Simulation summary

tarapacaite (potassium chromate(VI)) by HSE06 with independent particles, at long wavelengths → Δn(ω→0) (IPA on HSE06 bands) 0.020, static refractive index (HSE06, independent-particle approximation) 1.81; vs experiment: refractive index 1.74 (orthorhombic, at 589 nm, 298 K, anisotropic crystal)
kesterite Cu2ZnSiS4 [I-4] by HSE06 with independent particles, at long wavelengths → Δn(ω→0) (IPA on HSE06 bands) 0.011, static refractive index (HSE06, independent-particle approximation) 2.42